Simulation summary

crystal; symmetry; case; functional; remark; result
hexagonal W3Ru3AlSi2; P-62m, no. 189; -; AM05; -; density of states at the Fermi level 0.693 states/eV per atom
trigonal Ge2InGaTe5; P3m1, no. 156; external pressure of 2 GPa; DFT (LDA); -; density of states at the Fermi level 0.372 states/eV per atom
tetragonal Ag4AuNiSn2; P-4m2, no. 115; -; DFT-PBE; doubtful; density of states at the Fermi level 0.359 states/eV per atom
tetragonal Pb2SnNbO6; P4/mmm, no. 123; external pressure of 9 GPa; revTPSS; -; density of states at the Fermi level 0.388 states/eV per atom
tetragonal Pb2CGe; P-4m2, no. 115; -; MS2; -; "density of states at the Fermi level 0.312 states/eV per atom; mean Fermi velocity 3.920 10⁵ m/s"
trigonal Al3NSb2; P3m1, no. 156; biaxial ε_∥ = -2.4%, (0001) plane; DFT-PBE; doubtful; "density of states at the Fermi level 0.362 states/eV per atom; energy relative to the unstrained cell 7.628 meV/atom"
orthorhombic ZrMn; Cmmm, no. 65; lattice parameters set to NbMn values; DFT (LDA); -; "density of states at the Fermi level 1.166 states/eV per atom; mean Fermi velocity 4.275 10⁵ m/s; largest spin moment on one atom 0.000 μB"
trigonal ZrSiCSn; P3m1, no. 156; -; DFT-PBEsol; -; density of states at the Fermi level 0.582 states/eV per atom
orthorhombic VNiCu; Imm2, no. 44; uniaxial [001] strain of -3%; DFT (LDA); doubtful: the k-mesh, or the interpolation on it, may be too coarse; density of states at the Fermi level 0.666 states/eV per atom
Ga2PSb; R-3m; -; WC+SOC; -; "density of states at the Fermi level 0.425 states/eV per atom; mean Fermi velocity 11.16 10⁵ m/s"
rhombohedral Zr3N; R-3c, no. 167; biaxial ε_∥ = -0.75%, (0001) plane; PBE+rVV10L; -; density of states at the Fermi level 0.830 states/eV per atom
hexagonal PtSTe; P-6m2, no. 187; -; DFT-PBE; -; density of states at the Fermi level 0.587 states/eV per atom